DFT results

crystal  space group  functional  result
Al4NiPtSr2  Amm2, #38  r²SCAN  resistivity–mean free path product along the worst axis 21.9 ×10⁻¹⁶ Ω m²
GaMn2V2  I4mm, #107  r²SCAN  resistivity–mean free path product along the worst axis 483 ×10⁻¹⁶ Ω m²; spin polarization of the current 95 %
Ca2NiRh  R3m, #160  r2SCAN+rVV10  resistivity–mean free path product along the worst axis 33.9 ×10⁻¹⁶ Ω m²; spin polarization of the current 12 %
RhPtGe2  P21/m  r²SCAN  resistivity–mean free path product along the worst axis 54.4 ×10⁻¹⁶ Ω m²
PtRh2V  Ama2, #40  r²SCAN  resistivity–mean free path product along the worst axis 12.8 ×10⁻¹⁶ Ω m²
Ce5N6Nd  C2/m, #12  r²SCAN  resistivity–mean free path product along the worst axis 23.0 ×10⁻¹⁶ Ω m²; spin polarization of the current -61 %
Zr2VAu  P4/mmm  r²SCAN  resistivity–mean free path product along the worst axis 19.4 ×10⁻¹⁶ Ω m²
Ca3MgAu6Ge4  Imm2  r²SCAN  resistivity–mean free path product along the worst axis 44.4 ×10⁻¹⁶ Ω m²